formula, space group, case, method, result
Bi2SSe2, R-3m, "2D form, 1 layer", r2SCAN+rVV10, computed smallest valence-to-conduction band gap at the same k-point 1.526 eV
Ru2CuAl6, C2/m, -, PET-MAD-S 1.6 (machine-learned potential), shear modulus (VRH average) 71.70 GPa; E_VRH 184.1 GPa; Poisson's ratio ν_H in the Hill approximation 0.284; polycrystalline longitudinal elastic wave velocity v_l 6.441 km/s; S-wave velocity of the polycrystalline material 3.539 km/s; Θ_D (elastic) 489.9 K